Calculated properties

Task: estimate the rev-vdW-DF2//r²SCAN+rVV10 result for the etch step (*Si)SiF3 + HCl(g) → *SiH + SiClF3(g) (HCl breaking the last Si-Si back bond; once the site has reacted with 2 HF) on Si(111) with a full layer of H, one on each top Si atom (1.15 nm² surface cell) (remark: not checked against measurements; other bonds change too; the product probably lies well above its usual form).
Answer: reaction energy from the separated reactants to the separated products -0.38 eV